DFT results

a-SiC:H with 42 at.% H (modeled as Si40C44H60), one Kr atom, energetically preferred site in one glass model, centered 2.82 Å from the nearest atom of the unperturbed network, closest approach Kr–H at 2.84 Å by rev-vdW-DF2 on r2SCAN+rVV10 geometries (remark: not checked against measurements; the glass is a bond-switching model) → solution energy (relative to the free gas, negative if bound) -0.37 eV